r2SCAN with half a core hole gives an O atom (neighbours Ga at 1.85 Å (which has 4 O), Zn at 1.97 Å (5 O), In at 2.12 Å (5 O)) in amorphous InGaZnO4 (defect-free, quenched sample 3, 1 eV broadening, energy scale calibrated to ZnO's measured peak) (remark: not checked against measurements; a learned potential made the glass) an O K-edge absorption intensity at the top of peak 1 of 3 (as a cross section) of 1.25 Mb, a σ_abs at O K-edge peak 2 of 3 of 0.81 Mb and an O K-edge absorption cross section at the 3rd of 3 peaks of 0.57 Mb.
r2SCAN with a full core hole gives an O atom (neighbours Ga at 1.81 Å (which has 4 O), Ga at 1.87 Å (4 O), Ga at 1.91 Å (4 O); 2.42 Å from the defect) at an O vacancy (charge +2; the missing O was bonded to 2 In and 2 Ga; nearest metals Ga at 2.3 Å, In at 2.3 Å, Ga at 2.6 Å, In at 2.6 Å and In at 3.4 Å) in amorphous mixed oxide of indium, gallium and zinc in the atomic proportions 4:2:3 (broadened by 1 eV, energy scale aligned to the experimental peak of ZnO) (remark: not checked against measurements; a learned potential made the glass) an O K-edge absorption intensity at the top of peak 1 of 3 (as a cross section) of 1.32 Mb, a σ_abs at O K-edge peak 2 of 3 of 1.10 Mb and an O K-edge absorption cross section at the 3rd of 3 peaks of 0.35 Mb.
r2SCAN with half a core hole gives an O atom (neighbours Zn at 2.00 Å (which has 4 O), Zn at 2.02 Å (4 O), Zn at 2.09 Å (4 O), In at 2.20 Å (6 O); 3.44 Å from the defect) at an O vacancy (charge 0; the missing O was bonded to 1 In and 3 Zn; nearest metals In at 1.7 Å, Zn at 1.7 Å, Zn at 1.7 Å, Zn at 2.6 Å and Zn at 3.3 Å) in amorphous indium-zinc oxide (1:1 In:Zn) (broadened by 1 eV, energy scale aligned to the experimental peak of ZnO) (remark: not checked against measurements; a learned potential made the glass) an O K-edge absorption intensity at the top of peak 1 of 4 (as a cross section) of 0.98 Mb, a σ_abs at O K-edge peak 2 of 4 of 0.85 Mb, an O K-edge absorption cross section at the 3rd of 4 peaks of 0.91 Mb and an O K-edge XAS peak cross-section (peak 4 of 4) of 0.89 Mb.
LAK with a full core hole on r2SCAN geometries gives an O atom (neighbours Ga at 1.83 Å (which has 5 O), Zn at 1.86 Å (4 O), Zn at 2.00 Å (5 O)) in amorphous mixed oxide of indium, gallium and zinc in the atomic proportions 1:2:1 (quenched sample no. 4, free of defects, convolved with a 1 eV broadening function, energies calibrated on the observed peak of ZnO) (remark: not checked against measurements; a learned potential made the glass) an O K-edge absorption intensity at the top of peak 1 of 2 (as a cross section) of 1.04 Mb and a σ_abs at O K-edge peak 2 of 2 of 0.52 Mb.